| Compound | Symmetry | Method | Result |
|---|---|---|---|
| KAcNb2O6 | P4/mmm | r2SCAN | magnetic moment 0.0 μB/atom |
| Y4PtTe3 | Pm-3m | r2SCAN+rVV10 | volume 28 Å³/atom |
| Y2W3O12 | C2/c | HSE06 | computed least direct gap 5.32 eV |
| NaZnScSe3 | Pnma | r2SCAN+rVV10 | volume 23 Å³/atom |
| YPtSi | I4_1md | r2SCAN | magnetic moment 0.0 μB/atom |
| Cs11Hg4Te4F11 | R3m | rev-vdW-DF2 | magnetic moment 0.0 μB/atom |
| CsCl-type RhBe | - | isotropic Eliashberg theory in r2SCAN | superconducting temperature by isotropic Eliashberg theory 0.2 K |
| RaI2 | Fm-3m | DD-r2SCANH with spin-orbit coupling | excess of the least direct gap over the band gap by DD-r2SCANH 0.03 eV |